compound; symmetry; case; method; result
Ti₃NiSi₄; Pmm2; -; r2SCAN; electronic DOS in a window of about ±0.2 eV centered on the Fermi energy 0.507 states/eV per atom
Pd₄GeTi; P6̄m2; under 6 GPa pressure; PBE; electronic DOS in a window of about ±0.2 eV centered on the Fermi energy 0.713 states/eV per atom
WN; P63/mmc; -; PBE; "electronic DOS in a window of about ±0.2 eV centered on the Fermi energy 0.327 states/eV per atom; structural energy difference relative to the I4/mmm form -101.7 meV atom⁻¹"
Ta₂NbSi₆; C222; under uniaxial strain of +1.2% in the [010] direction; PBE; "electronic DOS in a window of about ±0.2 eV centered on the Fermi energy 0.338 states/eV per atom; strain energy E_s 2.112 meV atom⁻¹; σ (uniaxial, tension positive) 3.776 GPa"
1T-TaS₂; -; under 4 GPa pressure; LDA; "electronic DOS in a window of about ±0.2 eV centered on the Fermi energy 0.417 states/eV per atom; mean carrier speed at the Fermi energy 6.245 10⁵ m/s"
ZrCrN2; P-3m1; on the lattice of ZrMoN2; PBEsol; "electronic DOS in a window of about ±0.2 eV centered on the Fermi energy 0.572 states/eV per atom; mean carrier speed at the Fermi energy 2.534 10⁵ m/s; DOS spin polarization near E_F 4.79 %; largest local magnetic moment (spin contribution) 1.935 Bohr magnetons"
Ge₃C; P3m1; -; SCAN; electronic DOS in a window of about ±0.2 eV centered on the Fermi energy 0.252 states/eV per atom
PbSi₄C₄Sn; P3m1; (0001)-plane biaxial strain: +0.8%; rSCAN; electronic DOS in a window of about ±0.2 eV centered on the Fermi energy 0.160 states/eV per atom
NbZrSnO₆; P3m1; in the unit cell of NbZrTiO₆; MS2; electronic DOS in a window of about ±0.2 eV centered on the Fermi energy 0.535 states/eV per atom
V₂InC; P6₃/mmc; under uniaxial strain of -1.5% in the [11̄00] direction; PBE; "electronic DOS in a window of about ±0.2 eV centered on the Fermi energy 0.648 states/eV per atom; strain energy E_s 2.367 meV atom⁻¹; σ (uniaxial, tension positive) -4.079 GPa"
Co2GeSi; Pmma; on the lattice of Pt2GeSi; PBE; "electronic DOS in a window of about ±0.2 eV centered on the Fermi energy 1.268 states/eV per atom; DOS spin polarization near E_F -79.50 %; largest local magnetic moment (spin contribution) 0.857 Bohr magnetons"
RbBr₃; I4/mmm; -; PBEsol; "electronic DOS in a window of about ±0.2 eV centered on the Fermi energy 1.157 states/eV per atom; mean carrier speed at the Fermi energy 3.121 10⁵ m/s"